First-principles data

According to DFT (r2SCAN), NiGaGe [F-43m] has a crystal density of 7.51 g/cc, an energy relative to competing phases of 30 meV per atom, an E_coh of 4.06 eV atom⁻¹ and a density of states at the Fermi level of 0.33 per eV per atom. At the DFT (r2SCAN) level, Ag3W4O13 [#139] shows a crystal density of 8.51 g/cc, an energy relative to competing phases of 105 meV per atom, an E_coh of 5.65 eV atom⁻¹ and a density of states at the Fermi level of 0.06 per eV per atom. According to DFT (r2SCAN), HfNiSi [#62] has a crystal density of 10.18 g/cc, an energy relative to competing phases of -44 meV per atom, an E_coh of 6.14 eV atom⁻¹ and a density of states at the Fermi level of 0.12 per eV per atom. According to r²SCAN+U, CoCrF6 [P-1] has a crystal density of 4.03 g/cc and an energy relative to competing phases of -1 meV per atom.